DFT results

Formula & Case & Theory & Remark & IR band intensity per simulation cell (electric field along the surface normal) [km/mol] \\
\hline
amorphous SiO$_{2}$ surface with 4.1 OH groups per nm² & band of the umbrella of CH3 bonded to Si (2 modes per cell) at the reacting site after the step O-H* + SiMe3(NMe2) → O-SiMe2(NMe2)* + CH4, 1.5 nm² cell & rev-vdW-DF2 & not checked against measurements; one small patch, and a learned potential made the glass; the product may have lower forms & 27 \\
pristine Si(001)(2×1) & band of the Si-H stretch of SiH3 bonded to Si (mixed with the symmetric Si-H stretch of SiH2 bonded to Ge and Si; 3 modes per cell) at the reacting site after the step Si2H6(g) → Si2H5* + H* (at neighbouring atoms of two dimers in one row (bare Si and bare Ge)), 2.4 nm² cell & DFT-PBEsol & not checked against measurements; the product may have lower forms & 70 \\